Simulation summary

Si in Fd-3m, cleavage through a sheet of N on Si sites in the (111) plane, 1.95 N per nm² or 1 per 4 primitive cells of the plane, neutral cell, cut between atomic planes 2.36 Å apart | PBEsol on rescaled r2SCAN geometries (remark: not checked against measurements; may be of another magnetic state; may depend on the slab's thickness; less certain, as the guest may lift the face's reconstruction) | change in relaxed work of separation per N atom (bulk-to-surface segregation energy, negative if embrittling) -1.28 eV | relative change in relaxed cleavage energy compared with the pristine crystal -14.1 % | relaxed W_sep (total for the two surfaces) 2.44 J m-2
alpha-GeTe in R3m, no. 160, Pt at the Ge position, at the chemical-potential limit giving the lowest formation energy, Δμ(Pt) = -1.45 eV, Δμ(Ge) = -0.08 eV (elemental references) | r2SCAN+rVV10 with HSE06 band edges (remark: not checked against measurements) | formation energy (charge 0, Fermi level at VBM) 2.18 eV | formation energy (charge -2, Fermi level at VBM) 2.31 eV | formation energy (charge -4, Fermi level at VBM) 3.80 eV
amorphous InGaZnO₄ surface at a coverage of 6.9 OH per nm², Cl atom (bonded to In of the surface; accepting an H bond from O) of reacted HCl (split into Cl (on In) and H (on O)), θ = 0.86 nm⁻² | r2SCAN+rVV10 (remark: one small patch, and a learned potential made the glass; the surface is metastable, as it has a lower form; other products may be lower) | distance from adsorbate Cl to the bonded surface In atom 2.46 Å | d(H···A) of the H-bond accepted from O 2.07 Å | vertical offset Δz from the highest non-H atom of the pre-adsorption surface 0.9 Å
pair of neutral Fe and Rh atoms in vacuum, lowest electronic state found, relative to the separated-atom limit | scalar-relativistic CCSD(T) (remark: not checked against measurements) | interaction energy at a separation of 0.3 Å 7583.7 eV | interaction energy at a separation of 0.35 Å 5090.4 eV | interaction energy at a separation of 0.4 Å 3538.5 eV | interaction energy at a separation of 0.45 Å 2527.6 eV | interaction energy at a separation of 0.5 Å 1856.3 eV | interaction energy at a separation of 0.6 Å 1006.8 eV